r²SCAN predicts that Al3AuCo2 in #123 has a lightness (L*) of 72, an a* (CIELAB colour) of -1, a colour coordinate b* of -3 and a C* of 3.

r²SCAN gives Y2Ni4CuAs3 in P-4m2 a lightness (L*) of 72, an a* (CIELAB colour) of 2, a colour coordinate b* of 1 and a C* of 2.

r²SCAN gives Cu2P2Sc in #164 a lightness (L*) of 65, an a* (CIELAB colour) of 3, a colour coordinate b* of 0.00 and a C* of 3.

r²SCAN gives GaPd3Sn2 in #63 a lightness (L*) of 81, an a* (CIELAB colour) of 2, a colour coordinate b* of 4 and a C* of 5.

r²SCAN predicts that O10Pa4Sr in #139 has a lightness (L*) of 39, an a* (CIELAB colour) of 0.00, a colour coordinate b* of -8 and a C* of 8.

r²SCAN gives AuGaSi in C2/m a lightness (L*) of 81, an a* (CIELAB colour) of 1, a colour coordinate b* of 4 and a C* of 4.

r²SCAN gives Ti2Pt2Cu2ZnAl in P-4m2 a lightness (L*) of 76, an a* (CIELAB colour) of 0.00, a colour coordinate b* of 8 and a C* of 8.

r²SCAN predicts that LaAgIn3 in I4mm has a lightness (L*) of 81, an a* (CIELAB colour) of 2, a colour coordinate b* of -1 and a C* of 2.

r²SCAN predicts that Fe4ScZr in #216 has a lightness (L*) of 81, an a* (CIELAB colour) of 2, a colour coordinate b* of 4 and a C* of 5.

r²SCAN predicts that CuLaNi3Zn in #10 has a lightness (L*) of 82, an a* (CIELAB colour) of -1, a colour coordinate b* of 4 and a C* of 4.

r²SCAN gives BiGaIn4 in #71 a lightness (L*) of 92, an a* (CIELAB colour) of 0.00, a colour coordinate b* of -1 and a C* of 1.

r²SCAN+rVV10 gives Br3Ru in #193 a lightness (L*) of 59, an a* (CIELAB colour) of -1, a colour coordinate b* of -2 and a C* of 2.